Computed values

formula	symmetry	functional	remark	result
Mg4IrPdSi2	P-6m2	r2SCAN	-	√⟨u²⟩ per Cartesian component for Mg at 0 K 0.057 Å; √⟨u²⟩ per Cartesian component for Ir at 0 K 0.029 Å; √⟨u²⟩ per Cartesian component for Pd at 0 K 0.036 Å; √⟨u²⟩ per Cartesian component for Si at 0 K 0.050 Å
Ba2LaInS5	Cmc21	r2SCAN	signs depend on the cell's orientation	second harmonic generation (SHG) coefficient d31 -10.1 pm/V; second harmonic generation (SHG) coefficient d33 2.73 pm/V; second harmonic generation (SHG) coefficient d32 2.26 pm/V